Simulation summary

crystal; space group; case; theory; atomic volume [Å3/atom]
Fe3GaMg3Ni2O11; R3m, No. 160; -; r2SCAN+U; 11
Hf2O7W; P21/c, No. 14; -; r2SCAN+rVV10; 12
Rh4Sc3Zn5; P-3m1, No. 164; -; r²SCAN; 15
Fe2O6U; P-31m, No. 162; -; r2SCAN+U; 12
As8Ca8LiNa7; F-43m, No. 216; -; HSE06; 27
GaRu2W; Fm-3m, No. 225; -; PBEsol; 14
Cu3Se5W; P-3, No. 147; -; r2SCAN+rVV10; 20
La2MgSnTe6; P4mm, No. 99; -; r2SCAN+rVV10; 31
O2SrY; C2/m, No. 12; -; r²SCAN; 19
Nd2Pd3Sb4; P4/nmm, No. 129; -; r2SCAN+rVV10; 23
RhSbSe; Pmn21, No. 31; no spin; r2SCAN+rVV10; 21
MgN4Nb2; P3, No. 143; -; r²SCAN; 14
GeS5Sr2Zn; P21/c, No. 14; -; r²SCAN; 25
Au7CSn2; Cmce, No. 64; -; r²SCAN; 19
Al3BBe2O8; P21/m, No. 11; -; r²SCAN; 8
Ba2CaPb2Sn4; C2/m, No. 12; -; r2SCAN+rVV10; 34
Ag2Ge2RuS5; P21; -; r2SCAN+rVV10; 20
Na4Ni5O10; P-1, No. 2; -; HSE06; 10
InIrO; P4/nmm; -; r²SCAN; 15
FeGeS2; Pbcm, No. 57; -; r2SCAN+rVV10; 18
GaO5RuSr; C2/c, No. 15; -; r²SCAN; 13
CaCu3GeO12Tc3; R-3, No. 148; -; r2SCAN+U; 10
CdFe2OTe3; Pmc21; -; r²SCAN; 31
Tl2NiGeO5; P-1; -; r2SCAN+U; 14